NiSi (space group Pnma, #62), random distribution of B on the Si sublattice, 12.0 per 100 lattice sites, or 24% of the Si sites
functional: PBEsol
remark: a cell changed shape, which a film might not allow
typical dNN(B–B): 2.92 Å
typical distance d(B–Si) to the closest Si atom: 2.40 Å
typical distance d(B–Ni) to the closest Ni atom: 2.08 Å
typical dNN(Si–Si): 2.55 Å
typical distance d(Si–Ni) to the closest Ni atom: 2.25 Å
typical dNN(Ni–Ni): 2.51 Å

Ir (space group Fm-3m, #225), random distribution of interstitial boron, 12.0 per 100 lattice sites
functional: PBEsol
typical dNN(B–B): 2.82 Å
typical distance d(B–Ir) to the closest Ir atom: 2.04 Å
typical dNN(Ir–Ir): 2.65 Å